Relaxed structures from a DFT study of interstitial N at the threading edge (a-type) dislocation in AlN (P63mc)

They can include metastable forms and reference structures, such as a clean host or a free molecule. Learned potentials proposed many of the starting structures, and made any amorphous part.

The defect in the perfect supercell (Al336N337, charge +1, net moment 2 μB), relaxed in r2SCAN:
673
Lattice="17.088 -18.8346 0 20.1949 18.8346 0 0 0 9.9566" pbc="T T T"
Al 31.032 -3.608 -0.001
Al 35.99 -0.746 0.011
Al 32.35 -0.809 0.128
Al 17.027 14.968 0.128
N 17.101 -17.031 1.868
N 15.537 -14.348 1.877
N 18.65 -14.342 1.876
N 21.756 -14.346 1.877
N 10.874 -11.659 1.882
N 13.981 -11.659 1.88
N 17.09 -11.657 1.878
N 20.199 -11.655 1.878
N 23.305 -11.657 1.88
N 9.321 -8.969 1.881
N 12.427 -8.969 1.88
N 15.534 -8.968 1.879
N 18.642 -8.967 1.879
N 21.749 -8.966 1.881
N 24.854 -8.969 1.883
N 7.768 -6.279 1.88
N 10.875 -6.279 1.879
N 13.981 -6.278 1.879
N 17.087 -6.278 1.88
N 20.193 -6.277 1.881
N 23.299 -6.277 1.884
N 26.404 -6.28 1.888
N 29.51 -6.285 1.893
N 6.217 -3.587 1.878
N 9.323 -3.588 1.879
N 12.429 -3.588 1.879
N 15.534 -3.587 1.88
N 18.639 -3.587 1.881
N 21.744 -3.586 1.883
N 24.848 -3.587 1.887
N 27.952 -3.588 1.894
N 31.06 -3.592 1.9
N 1.568 -0.891 1.869
N 4.672 -0.894 1.876
N 7.775 -0.896 1.878
N 10.878 -0.897 1.879
N 13.982 -0.897 1.88
N 17.087 -0.897 1.881
N 20.191 -0.896 1.883
N 23.294 -0.895 1.885
N 26.395 -0.895 1.89
N 29.494 -0.896 1.897
N 35.729 -0.897 1.86
N 3.119 1.8 1.874
N 6.222 1.796 1.877
N 9.326 1.794 1.879
N 12.43 1.793 1.88
N 15.535 1.793 1.881
N 18.64 1.794 1.883
N 21.745 1.795 1.884
N 24.85 1.796 1.886
N 27.955 1.796 1.891
N 31.06 1.8 1.889
N 34.171 1.796 1.878
N 7.772 4.485 1.879
N 10.876 4.482 1.881
N 13.982 4.482 1.882
N 17.088 4.483 1.883
N 20.194 4.484 1.884
N 23.3 4.485 1.885
N 26.406 4.486 1.886
N 29.512 4.487 1.886
N 32.621 4.485 1.885
N 9.322 7.174 1.882
N 12.426 7.169 1.884
N 15.534 7.171 1.886
N 18.641 7.173 1.886
N 21.748 7.174 1.884
N 24.854 7.176 1.884
N 27.961 7.176 1.883
N 10.872 9.862 1.886
N 13.976 9.854 1.89
N 17.086 9.86 1.891
N 20.195 9.862 1.887
N 23.302 9.866 1.884
N 26.408 9.866 1.882
N 15.524 12.538 1.897
N 18.642 12.547 1.889
N 21.748 12.555 1.886
N 24.856 12.556 1.881
N 20.194 15.242 1.878
N 23.305 15.248 1.878
N 32.571 -0.878 1.975
N 17.079 15.194 1.975
Al 13.983 -15.234 2.471
Al 17.098 -15.23 2.467
Al 20.205 -15.238 2.466
Al 21.753 -12.551 2.468
Al 12.427 -12.549 2.472
Al 15.537 -12.548 2.468
Al 18.647 -12.546 2.468
Al 10.875 -9.863 2.471
Al 13.982 -9.862 2.469
Al 17.089 -9.861 2.468
Al 20.196 -9.86 2.469
Al 23.3 -9.865 2.471
Al 26.404 -9.87 2.473
Al 9.323 -7.175 2.47
Al 12.429 -7.174 2.469
Al 15.534 -7.173 2.469
Al 18.64 -7.173 2.47
Al 21.745 -7.173 2.471
Al 24.848 -7.177 2.474
Al 27.951 -7.183 2.479
Al 4.669 -4.486 2.469
Al 7.773 -4.485 2.468
Al 10.877 -4.485 2.469
Al 13.982 -4.484 2.469
Al 17.086 -4.484 2.47
Al 20.19 -4.484 2.471
Al 23.293 -4.485 2.474
Al 26.394 -4.489 2.479
Al 29.494 -4.496 2.486
Al 3.127 -1.793 2.467
Al 6.227 -1.794 2.467
Al 9.328 -1.795 2.468
Al 12.431 -1.795 2.469
Al 15.534 -1.794 2.47
Al 18.638 -1.794 2.471
Al 21.74 -1.794 2.474
Al 24.84 -1.794 2.478
Al 27.935 -1.797 2.487
Al 31.016 -1.812 2.522
Al 34.16 -1.802 2.469
Al 1.571 0.907 2.463
Al 4.674 0.901 2.466
Al 7.776 0.897 2.467
Al 10.879 0.896 2.469
Al 13.983 0.895 2.47
Al 17.087 0.896 2.471
Al 20.191 0.897 2.473
Al 23.295 0.898 2.475
Al 26.397 0.9 2.479
Al 29.502 0.903 2.485
Al 32.612 0.936 2.507
Al 35.735 0.929 2.458
Al 6.221 3.59 2.467
Al 9.324 3.586 2.469
Al 12.429 3.585 2.471
Al 15.535 3.585 2.472
Al 18.64 3.586 2.473
Al 21.746 3.587 2.474
Al 24.851 3.59 2.475
Al 27.956 3.593 2.478
Al 31.062 3.6 2.479
Al 7.769 6.278 2.47
Al 10.873 6.273 2.472
Al 13.98 6.272 2.474
Al 17.088 6.273 2.475
Al 20.195 6.275 2.474
Al 23.301 6.278 2.474
Al 26.407 6.281 2.474
Al 29.513 6.284 2.474
Al 12.42 8.958 2.477
Al 15.531 8.959 2.479
Al 18.642 8.961 2.478
Al 21.751 8.964 2.475
Al 24.857 8.969 2.473
Al 27.963 8.971 2.471
Al 13.965 11.639 2.486
Al 17.086 11.646 2.485
Al 20.202 11.648 2.479
Al 23.307 11.657 2.473
Al 26.412 11.659 2.47
Al 15.492 14.314 2.522
Al 18.67 14.322 2.507
Al 21.761 14.346 2.471
Al 20.225 17.03 2.459
N 35.739 0.926 4.341
N 20.225 17.035 4.341
N 13.983 -15.243 4.372
N 17.095 -15.234 4.364
N 20.201 -15.242 4.364
N 12.428 -12.555 4.372
N 15.536 -12.552 4.368
N 21.751 -12.553 4.367
N 18.645 -12.549 4.366
N 10.874 -9.866 4.37
N 13.981 -9.864 4.369
N 17.088 -9.863 4.368
N 20.195 -9.862 4.368
N 23.301 -9.864 4.37
N 26.406 -9.867 4.373
N 9.322 -7.176 4.369
N 12.428 -7.175 4.369
N 15.534 -7.174 4.368
N 18.64 -7.173 4.369
N 21.746 -7.173 4.371
N 24.851 -7.176 4.374
N 27.956 -7.179 4.378
N 4.665 -4.485 4.368
N 7.771 -4.486 4.368
N 10.876 -4.486 4.368
N 13.982 -4.485 4.368
N 17.087 -4.484 4.369
N 20.192 -4.484 4.371
N 23.297 -4.484 4.373
N 26.401 -4.486 4.378
N 29.506 -4.489 4.386
N 3.122 -1.794 4.364
N 6.223 -1.795 4.366
N 9.326 -1.795 4.367
N 12.43 -1.795 4.368
N 15.535 -1.794 4.369
N 18.639 -1.794 4.37
N 21.744 -1.793 4.373
N 24.847 -1.794 4.377
N 27.95 -1.795 4.385
N 31.045 -1.804 4.403
N 34.185 -1.788 4.396
N 1.563 0.903 4.36
N 4.669 0.899 4.364
N 7.773 0.897 4.367
N 10.877 0.896 4.368
N 13.983 0.896 4.369
N 17.088 0.897 4.371
N 20.193 0.897 4.372
N 23.299 0.898 4.374
N 26.405 0.898 4.378
N 29.514 0.898 4.385
N 32.621 0.917 4.391
N 6.218 3.589 4.367
N 9.323 3.587 4.369
N 12.429 3.586 4.37
N 15.535 3.587 4.372
N 18.641 3.588 4.372
N 21.748 3.588 4.373
N 24.854 3.589 4.375
N 27.961 3.589 4.377
N 31.067 3.591 4.379
N 7.768 6.278 4.369
N 10.873 6.276 4.371
N 13.981 6.276 4.373
N 17.088 6.277 4.374
N 20.195 6.278 4.374
N 23.302 6.279 4.373
N 26.408 6.279 4.373
N 29.515 6.28 4.373
N 12.423 8.964 4.376
N 15.533 8.967 4.378
N 18.642 8.968 4.377
N 21.749 8.968 4.374
N 24.856 8.969 4.372
N 27.962 8.969 4.371
N 13.973 11.652 4.384
N 17.088 11.659 4.385
N 20.196 11.657 4.379
N 23.303 11.66 4.372
N 26.41 11.659 4.37
N 15.513 14.336 4.403
N 18.657 14.34 4.391
N 21.753 14.351 4.372
Al 17.109 -17.021 4.947
Al 1.581 -0.889 4.947
Al 32.591 -0.88 4.933
Al 35.787 -0.863 4.882
Al 17.086 15.213 4.933
Al 15.54 -14.34 4.957
Al 18.653 -14.337 4.954
Al 21.757 -14.344 4.956
Al 10.874 -11.656 4.961
Al 13.982 -11.654 4.959
Al 17.091 -11.653 4.957
Al 20.2 -11.652 4.957
Al 23.305 -11.657 4.958
Al 9.322 -8.968 4.96
Al 12.428 -8.966 4.959
Al 15.535 -8.965 4.958
Al 18.642 -8.965 4.958
Al 21.748 -8.966 4.959
Al 24.852 -8.97 4.962
Al 7.771 -6.279 4.958
Al 10.876 -6.278 4.958
Al 13.981 -6.277 4.958
Al 17.087 -6.276 4.958
Al 20.192 -6.277 4.96
Al 23.297 -6.278 4.962
Al 26.4 -6.282 4.966
Al 29.504 -6.288 4.972
Al 6.222 -3.588 4.957
Al 9.326 -3.588 4.957
Al 12.43 -3.588 4.958
Al 15.534 -3.587 4.958
Al 18.638 -3.587 4.96
Al 21.742 -3.587 4.962
Al 24.845 -3.588 4.966
Al 27.947 -3.591 4.972
Al 31.048 -3.599 4.994
Al 4.678 -0.893 4.954
Al 7.778 -0.896 4.956
Al 10.879 -0.897 4.957
Al 13.983 -0.898 4.958
Al 17.087 -0.897 4.96
Al 20.19 -0.896 4.961
Al 23.292 -0.896 4.964
Al 26.393 -0.895 4.969
Al 29.491 -0.893 4.982
Al 3.123 1.803 4.952
Al 6.225 1.797 4.956
Al 9.327 1.794 4.957
Al 12.431 1.792 4.959
Al 15.535 1.792 4.96
Al 18.639 1.793 4.961
Al 21.744 1.794 4.963
Al 24.848 1.796 4.965
Al 27.953 1.798 4.969
Al 31.058 1.806 4.98
Al 34.183 1.807 4.965
Al 7.772 4.485 4.958
Al 10.876 4.481 4.96
Al 13.982 4.481 4.961
Al 17.088 4.481 4.962
Al 20.193 4.483 4.963
Al 23.299 4.485 4.963
Al 26.404 4.487 4.964
Al 29.51 4.491 4.965
Al 32.623 4.492 4.963
Al 9.321 7.173 4.961
Al 12.426 7.168 4.963
Al 15.534 7.169 4.965
Al 18.641 7.17 4.964
Al 21.748 7.173 4.963
Al 24.854 7.176 4.962
Al 27.961 7.178 4.962
Al 10.869 9.86 4.965
Al 13.975 9.852 4.968
Al 17.087 9.856 4.969
Al 20.197 9.858 4.966
Al 23.304 9.864 4.962
Al 26.41 9.866 4.96
Al 15.525 12.534 4.981
Al 18.646 12.541 4.98
Al 21.754 12.553 4.963
Al 24.86 12.555 4.959
Al 20.21 15.246 4.966
Al 23.314 15.247 4.957
N 35.821 -0.844 6.749
N 17.113 -17.018 6.846
N 1.586 -0.887 6.846
N 32.616 -0.897 6.843
N 17.084 15.243 6.843
N 15.537 -14.347 6.857
N 18.654 -14.338 6.852
N 21.757 -14.344 6.855
N 10.874 -11.66 6.861
N 13.981 -11.659 6.858
N 17.09 -11.656 6.857
N 20.2 -11.653 6.856
N 23.306 -11.657 6.858
N 9.321 -8.97 6.859
N 12.427 -8.969 6.858
N 15.534 -8.968 6.857
N 18.642 -8.967 6.857
N 21.749 -8.966 6.859
N 24.855 -8.969 6.861
N 7.768 -6.279 6.858
N 10.875 -6.279 6.858
N 13.981 -6.278 6.858
N 17.087 -6.277 6.858
N 20.193 -6.277 6.859
N 23.299 -6.277 6.862
N 26.405 -6.279 6.865
N 29.51 -6.282 6.871
N 6.218 -3.588 6.857
N 9.324 -3.588 6.857
N 12.429 -3.588 6.857
N 15.534 -3.587 6.858
N 18.639 -3.587 6.859
N 21.744 -3.586 6.861
N 24.85 -3.587 6.865
N 27.955 -3.589 6.871
N 31.062 -3.591 6.891
N 4.678 -0.893 6.852
N 7.777 -0.896 6.855
N 10.879 -0.897 6.857
N 13.983 -0.897 6.858
N 17.087 -0.896 6.859
N 20.191 -0.896 6.861
N 23.295 -0.895 6.863
N 26.399 -0.895 6.867
N 29.505 -0.895 6.877
N 3.124 1.803 6.852
N 6.224 1.797 6.855
N 9.327 1.794 6.857
N 12.431 1.793 6.858
N 15.535 1.793 6.86
N 18.64 1.794 6.861
N 21.745 1.795 6.862
N 24.851 1.796 6.865
N 27.958 1.795 6.869
N 31.07 1.791 6.88
N 34.182 1.789 6.87
N 7.773 4.486 6.857
N 10.877 4.483 6.859
N 13.982 4.483 6.861
N 17.088 4.484 6.862
N 20.194 4.485 6.862
N 23.3 4.485 6.863
N 26.407 4.486 6.864
N 29.514 4.484 6.865
N 32.624 4.483 6.862
N 9.322 7.174 6.86
N 12.427 7.17 6.862
N 15.534 7.172 6.864
N 18.641 7.174 6.864
N 21.748 7.175 6.863
N 24.854 7.176 6.862
N 27.961 7.175 6.862
N 10.872 9.863 6.864
N 13.978 9.858 6.866
N 17.087 9.863 6.869
N 20.194 9.866 6.865
N 23.301 9.867 6.862
N 26.409 9.866 6.86
N 15.53 12.548 6.877
N 18.639 12.56 6.88
N 21.748 12.559 6.863
N 24.856 12.556 6.859
N 23.306 15.248 6.858
N 20.194 15.255 6.87
Al 34.245 -1.754 7.1
Al 17.104 -15.223 7.439
Al 20.207 -15.236 7.442
Al 12.428 -12.551 7.449
Al 21.753 -12.55 7.446
Al 15.537 -12.548 7.447
Al 18.649 -12.543 7.445
Al 10.875 -9.863 7.449
Al 13.981 -9.862 7.447
Al 17.089 -9.86 7.447
Al 20.196 -9.859 7.447
Al 23.301 -9.864 7.449
Al 9.323 -7.175 7.448
Al 12.429 -7.174 7.447
Al 15.534 -7.173 7.447
Al 18.64 -7.172 7.448
Al 21.745 -7.173 7.449
Al 4.669 -4.486 7.447
Al 7.773 -4.486 7.447
Al 10.878 -4.485 7.447
Al 13.982 -4.484 7.447
Al 17.086 -4.484 7.448
Al 20.19 -4.484 7.449
Al 3.136 -1.792 7.439
Al 6.23 -1.794 7.444
Al 9.329 -1.795 7.446
Al 12.431 -1.795 7.447
Al 15.535 -1.794 7.448
Al 18.638 -1.794 7.449
Al 1.578 0.911 7.434
Al 4.677 0.901 7.442
Al 7.777 0.897 7.445
Al 10.879 0.896 7.447
Al 13.983 0.895 7.448
Al 17.087 0.896 7.449
Al 35.763 0.925 7.421
Al 6.222 3.591 7.445
Al 9.325 3.587 7.447
Al 12.429 3.585 7.449
Al 7.769 6.279 7.448
Al 10.873 6.274 7.45
Al 27.963 8.97 7.45
Al 26.413 11.659 7.448
Al 20.236 17.056 7.421
Al 13.985 -15.238 7.45
Al 26.405 -9.869 7.451
Al 24.848 -7.177 7.452
Al 27.952 -7.182 7.456
Al 23.294 -4.485 7.452
Al 26.396 -4.488 7.457
Al 29.498 -4.494 7.466
Al 21.741 -1.793 7.451
Al 24.842 -1.794 7.454
Al 27.942 -1.797 7.457
Al 31.054 -1.795 7.458
Al 20.191 0.897 7.451
Al 23.295 0.898 7.453
Al 26.399 0.899 7.456
Al 29.505 0.901 7.462
Al 32.625 0.893 7.455
Al 15.535 3.585 7.45
Al 18.641 3.586 7.451
Al 21.746 3.588 7.452
Al 24.851 3.59 7.453
Al 27.957 3.592 7.455
Al 31.068 3.596 7.453
Al 13.98 6.273 7.452
Al 17.088 6.274 7.452
Al 20.195 6.276 7.452
Al 23.301 6.278 7.452
Al 26.407 6.28 7.452
Al 29.514 6.283 7.451
Al 12.421 8.959 7.453
Al 15.532 8.96 7.455
Al 18.642 8.963 7.455
Al 21.751 8.966 7.452
Al 24.857 8.969 7.451
Al 13.968 11.645 7.457
Al 17.085 11.649 7.462
Al 20.201 11.655 7.453
Al 23.306 11.658 7.45
Al 15.525 14.339 7.458
Al 21.758 14.349 7.451
Al 18.639 14.354 7.455
N 34.604 -1.546 8.963
N 17.105 -15.21 9.338
N 20.204 -15.237 9.343
N 12.428 -12.554 9.35
N 15.534 -12.551 9.346
N 21.751 -12.551 9.345
N 18.648 -12.541 9.344
N 10.875 -9.865 9.348
N 13.981 -9.864 9.347
N 17.088 -9.862 9.346
N 20.196 -9.859 9.346
N 23.3 -9.865 9.348
N 9.322 -7.176 9.347
N 12.428 -7.175 9.347
N 15.534 -7.174 9.347
N 18.64 -7.173 9.347
N 21.745 -7.173 9.349
N 4.666 -4.487 9.347
N 7.772 -4.486 9.346
N 10.877 -4.486 9.346
N 13.982 -4.485 9.347
N 17.086 -4.484 9.347
N 20.191 -4.484 9.349
N 3.148 -1.797 9.339
N 6.231 -1.796 9.344
N 9.329 -1.796 9.345
N 12.431 -1.795 9.346
N 15.535 -1.794 9.347
N 18.638 -1.794 9.349
N 1.575 0.909 9.339
N 4.674 0.899 9.343
N 7.775 0.896 9.345
N 10.878 0.896 9.346
N 13.983 0.896 9.348
N 17.088 0.897 9.349
N 35.781 0.969 9.334
N 6.219 3.59 9.345
N 9.323 3.586 9.347
N 12.429 3.586 9.348
N 15.535 3.586 9.35
N 7.767 6.278 9.347
N 10.871 6.273 9.349
N 27.963 8.97 9.349
N 26.411 11.659 9.348
N 20.283 17.049 9.334
N 13.98 -15.247 9.35
N 26.404 -9.869 9.351
N 24.848 -7.177 9.352
N 27.949 -7.183 9.356
N 23.294 -4.485 9.351
N 26.394 -4.49 9.356
N 29.491 -4.497 9.365
N 21.741 -1.794 9.351
N 24.838 -1.795 9.354
N 27.919 -1.802 9.357
N 30.975 -1.802 9.364
N 20.193 0.897 9.35
N 23.297 0.898 9.353
N 26.401 0.898 9.357
N 29.505 0.899 9.365
N 32.613 0.882 9.369
N 18.641 3.587 9.351
N 21.747 3.588 9.351
N 24.853 3.589 9.353
N 27.96 3.591 9.355
N 31.068 3.597 9.353
N 13.98 6.275 9.351
N 17.088 6.277 9.352
N 20.196 6.278 9.352
N 23.302 6.279 9.351
N 26.408 6.28 9.351
N 29.515 6.281 9.351
N 12.417 8.956 9.353
N 15.532 8.963 9.356
N 18.643 8.966 9.355
N 21.751 8.967 9.352
N 24.856 8.97 9.35
N 13.952 11.628 9.356
N 17.084 11.651 9.365
N 20.202 11.654 9.353
N 23.304 11.66 9.35
N 15.48 14.274 9.364
N 18.623 14.35 9.37
N 21.748 14.35 9.35
N 33.718 -2.057 9.72
Al 17.141 -16.978 9.929
Al 15.539 -14.337 9.934
Al 18.661 -14.325 9.934
Al 21.76 -14.342 9.934
Al 10.874 -11.655 9.939
Al 13.982 -11.652 9.937
Al 17.091 -11.651 9.935
Al 23.305 -11.657 9.937
Al 20.202 -11.649 9.935
Al 9.322 -8.967 9.938
Al 12.428 -8.966 9.937
Al 15.535 -8.965 9.936
Al 18.642 -8.964 9.936
Al 21.748 -8.965 9.938
Al 24.851 -8.971 9.94
Al 7.771 -6.279 9.937
Al 10.876 -6.278 9.936
Al 13.981 -6.277 9.936
Al 17.087 -6.276 9.937
Al 20.191 -6.277 9.938
Al 23.295 -6.278 9.94
Al 26.396 -6.284 9.944
Al 29.496 -6.295 9.95
Al 6.223 -3.589 9.935
Al 9.326 -3.588 9.935
Al 12.43 -3.588 9.936
Al 15.534 -3.587 9.937
Al 18.638 -3.587 9.938
Al 21.741 -3.587 9.94
Al 24.841 -3.589 9.943
Al 27.936 -3.595 9.95
Al 1.635 -0.882 9.929
Al 4.693 -0.893 9.934
Al 7.782 -0.896 9.935
Al 10.881 -0.898 9.936
Al 13.983 -0.898 9.937
Al 17.086 -0.897 9.938
Al 20.188 -0.896 9.94
Al 23.287 -0.895 9.942
Al 26.376 -0.895 9.947
Al 3.133 1.809 9.931
Al 6.228 1.798 9.934
Al 9.328 1.793 9.936
Al 12.431 1.792 9.937
Al 15.535 1.792 9.938
Al 18.639 1.793 9.94
Al 21.743 1.795 9.941
Al 24.845 1.797 9.944
Al 27.945 1.803 9.948
Al 31.046 1.823 9.946
Al 34.182 1.802 9.939
Al 7.773 4.486 9.936
Al 10.876 4.48 9.938
Al 13.982 4.479 9.939
Al 17.088 4.481 9.94
Al 20.193 4.483 9.941
Al 23.299 4.485 9.941
Al 26.403 4.489 9.943
Al 29.508 4.495 9.943
Al 32.623 4.494 9.942
Al 9.32 7.172 9.939
Al 12.423 7.163 9.941
Al 15.533 7.165 9.943
Al 18.642 7.168 9.943
Al 21.749 7.172 9.941
Al 24.854 7.176 9.941
Al 27.96 7.179 9.94
Al 13.967 9.838 9.947
Al 17.087 9.848 9.948
Al 10.866 9.856 9.943
Al 20.199 9.855 9.944
Al 23.305 9.864 9.94
Al 26.41 9.866 9.939
Al 18.655 12.522 9.946
Al 21.757 12.552 9.942
Al 24.861 12.554 9.938
Al 20.205 15.248 9.939
Al 23.315 15.245 9.934
Al 29.433 -0.894 9.953
Al 15.496 12.484 9.953
